First-principles data

1. Sc3Ir4P4 (space group Immm): r2SCAN Bader volume averaged over Sc sites 10.2 Å³, Bader volume averaged over Ir sites 18.2 Å³, Bader volume averaged over P sites 15.7 Å³
2. ZrGeTeSe3 (space group Cmc21): r2SCAN+rVV10 Bader volume averaged over Zr sites 13.6 Å³, Bader volume averaged over Ge sites 17.9 Å³, Bader volume averaged over Te sites 33.0 Å³, Bader volume averaged over Se sites 30.1 Å³
3. Sr2MgNi2 (space group Immm, no. 71): r2SCAN Bader volume averaged over Sr sites 21.4 Å³, Bader volume averaged over Mg sites 14.9 Å³, Bader volume averaged over Ni sites 31.4 Å³
4. Tl2Au4S3 (space group Pmmn, no. 59): r2SCAN Bader volume averaged over Tl sites 28.9 Å³, Bader volume averaged over Au sites 23.4 Å³, Bader volume averaged over S sites 23.4 Å³
5. BeAsBr (space group Cmcm, no. 63): r2SCAN+rVV10 Bader volume averaged over Be sites 2.4 Å³, Bader volume averaged over As sites 27.3 Å³, Bader volume averaged over Br sites 35.7 Å³
6. Mg2Ga (space group P-62m, no. 189): r2SCAN Bader volume averaged over Mg sites 7.7 Å³, Bader volume averaged over Ga sites 43.9 Å³
7. Mn2RuRh9 (space group P4/mmm, no. 123): r2SCAN Bader volume averaged over Mn sites 9.9 Å³, Bader volume averaged over Ru sites 13.3 Å³, Bader volume averaged over Rh sites 14.6 Å³
8. C7H5AlCl2O2 (space group P-1, no. 2): r2SCAN+rVV10 Bader volume averaged over Al sites 4.0 Å³, Bader volume averaged over H sites 6.5 Å³, Bader volume averaged over C sites 10.3 Å³, Bader volume averaged over O sites 16.8 Å³, Bader volume averaged over Cl sites 36.9 Å³
9. Mg2AuZn (space group Fm-3m): r2SCAN Bader volume averaged over Mg sites 5.9 Å³, Bader volume averaged over Au sites 34.2 Å³, Bader volume averaged over Zn sites 23.1 Å³
10. V2WSi6 (space group C222, no. 21): r2SCAN Bader volume averaged over V sites 9.6 Å³, Bader volume averaged over W sites 15.2 Å³, Bader volume averaged over Si sites 13.5 Å³
11. HfZr2N (space group Cmc21, no. 36): r2SCAN Bader volume averaged over Hf sites 20.9 Å³, Bader volume averaged over Zr sites 19.1 Å³, Bader volume averaged over N sites 12.1 Å³
12. Ti3Al2Sn (space group Cmmm): r2SCAN Bader volume averaged over Ti sites 13.1 Å³, Bader volume averaged over Al sites 17.9 Å³, Bader volume averaged over Sn sites 27.1 Å³
13. GeSeBr (space group C2/m, no. 12): r2SCAN+rVV10 Bader volume averaged over Ge sites 16.4 Å³, Bader volume averaged over Se sites 35.7 Å³, Bader volume averaged over Br sites 38.5 Å³
14. K5AmMo4O16 (space group P2/m, no. 10): r2SCAN Bader volume averaged over K sites 19.4 Å³, Bader volume averaged over Am sites 18.6 Å³, Bader volume averaged over Mo sites 10.8 Å³, Bader volume averaged over O sites 17.3 Å³
15. C12H8Br2CoN4 (space group P-1, no. 2): r2SCAN+rVV10 Bader volume averaged over Co sites 10.6 Å³, Bader volume averaged over C sites 10.5 Å³, Bader volume averaged over N sites 18.0 Å³, Bader volume averaged over H sites 6.0 Å³, Bader volume averaged over Br sites 33.5 Å³
16. MgMnGa2 (space group P4/mmm, no. 123): r2SCAN Bader volume averaged over Mg sites 6.4 Å³, Bader volume averaged over Mn sites 13.1 Å³, Bader volume averaged over Ga sites 22.7 Å³
17. AgPtSbO6 (space group P-31c, no. 163): r2SCAN Bader volume averaged over Ag sites 14.6 Å³, Bader volume averaged over Pt sites 11.9 Å³, Bader volume averaged over Sb sites 9.3 Å³, Bader volume averaged over O sites 12.2 Å³
18. CaZn2Ge2 (space group P4/nmm, no. 129): r2SCAN Bader volume averaged over Ca sites 14.5 Å³, Bader volume averaged over Zn sites 16.4 Å³, Bader volume averaged over Ge sites 24.1 Å³
19. MnAuTe4 (space group P2/m, no. 10): r2SCAN+rVV10 Bader volume averaged over Mn sites 13.3 Å³, Bader volume averaged over Au sites 23.8 Å³, Bader volume averaged over Te sites 32.2 Å³
20. Sr2Pd3Bi5 (space group Cmc21, no. 36): r2SCAN+rVV10 Bader volume averaged over Sr sites 19.3 Å³, Bader volume averaged over Pd sites 23.2 Å³, Bader volume averaged over Bi sites 30.1 Å³
21. Mg3Ta2O8 (space group Cmce, no. 64): r2SCAN Bader volume averaged over Mg sites 4.6 Å³, Bader volume averaged over Ta sites 11.3 Å³, Bader volume averaged over O sites 14.9 Å³
22. ZrNi4Ag (space group F-43m, no. 216): r2SCAN Bader volume averaged over Zr sites 12.8 Å³, Bader volume averaged over Ni sites 12.2 Å³, Bader volume averaged over Ag sites 16.4 Å³
23. C14H17N3 (space group P-1, no. 2): r2SCAN+rVV10 Bader volume averaged over C sites 9.6 Å³, Bader volume averaged over H sites 6.5 Å³, Bader volume averaged over N sites 18.0 Å³
24. Cs3Sc3TiS8 (space group R-3m, no. 166): r2SCAN+rVV10 Bader volume averaged over Cs sites 33.6 Å³, Bader volume averaged over Sc sites 10.1 Å³, Bader volume averaged over Ti sites 9.2 Å³, Bader volume averaged over S sites 29.8 Å³
25. Sr2Pt4Ge3P (space group P-4m2): r2SCAN Bader volume averaged over Sr sites 17.4 Å³, Bader volume averaged over Pt sites 23.3 Å³, Bader volume averaged over Ge sites 16.3 Å³, Bader volume averaged over P sites 17.2 Å³
26. KPbSnBr5 (space group C2/c, no. 15): r2SCAN+rVV10 Bader volume averaged over K sites 22.7 Å³, Bader volume averaged over Pb sites 25.7 Å³, Bader volume averaged over Sn sites 25.3 Å³, Bader volume averaged over Br sites 40.5 Å³
27. MgMn2Pt3 (space group P4/mmm, no. 123): r2SCAN Bader volume averaged over Mg sites 5.1 Å³, Bader volume averaged over Mn sites 10.2 Å³, Bader volume averaged over Pt sites 21.4 Å³
28. YMn2Al5 (space group I4/mmm, no. 139): r2SCAN Bader volume averaged over Y sites 15.4 Å³, Bader volume averaged over Mn sites 16.9 Å³, Bader volume averaged over Al sites 16.7 Å³
29. FeCr3(PO4)6 (space group P1, no. 1): r2SCAN+U Bader volume averaged over Fe sites 7.2 Å³, Bader volume averaged over Cr sites 6.4 Å³, Bader volume averaged over P sites 2.8 Å³, Bader volume averaged over O sites 15.2 Å³
30. Mg11Rh2 (space group I-43m, no. 217): r2SCAN Bader volume averaged over Mg sites 9.8 Å³, Bader volume averaged over Rh sites 69.8 Å³
31. Ti2O3 (space group P-1, no. 2): r2SCAN+U Bader volume averaged over Ti sites 8.3 Å³, Bader volume averaged over O sites 12.6 Å³
32. Zr6FeAu2 (space group P-62m, no. 189): r2SCAN Bader volume averaged over Zr sites 17.4 Å³, Bader volume averaged over Fe sites 20.8 Å³, Bader volume averaged over Au sites 28.4 Å³